Simulation summary

near-interface N dangling bond back-bonded to two Si for Si3N4 on polar Al0.25Ga0.75N faces, 3.3 Å into the amorphous Si3N4 from interface 1, the metal face, (0001), of Al0.25Ga0.75N against Si3N4 by HSE06 (remark: one site in one model; the glass itself may hold the carrier; the defect moves or rebonds away from this site; this method missed its lab check; includes rebonding) → position of the vertical 0 → -1 level above the top of the valence band of Al0.25Ga0.75N 2.74 eV, offset ΔQ of the potential energy minima in the configuration coordinate diagram, 0/-1 5.2 amu^½ Å
oxygen vacancy near the interface of (0001)-oriented Al0.25Ga0.75N with Al2O3, 3.9 Å into the amorphous Al2O3 from interface 2, the N face, (000-1), of Al0.25Ga0.75N against Al2O3, at a site bonded to 4 Al by HSE06 (remark: one site in one model; a metastable level; the glass itself may hold the carrier; this method missed its lab check; includes rebonding) → position of the vertical 0 → +1 level above the top of the valence band of Al0.25Ga0.75N 1.69 eV, relaxation energy after the vertical transition from charge 0 to +1 1.63 eV, offset ΔQ of the potential energy minima in the configuration coordinate diagram, +1/0 4.1 amu^½ Å